Calculated properties

formula, symmetry, system, functional, remark, ⁴⁷Ti anisotropic hyperfine coupling b (A∥ = a + 2b) [MHz]
rocksalt magnesium oxide, -, "(Al_Mg–Ti_Mg) defect complex, charge 0, spin 3/2, about C2v symmetry, nucleus: Ti with 6 O at 2.23 to 2.24 Å, part of the defect and with the most spin", HSE06, "transition-metal guests' couplings missed their lab check; the orbital term is left out, and may be large", -0.97
polar orthorhombic hafnium oxide, Pca21, "Ti_Hf, charge -1, spin 1/2, about C1 symmetry, nucleus: Ti with 7 O at 2.03 to 2.39 Å, part of the defect and with the most spin", HSE06, "transition-metal guests' couplings missed their lab check; the electron may be partly the host's own; the orbital term is left out, and may be large", 17.9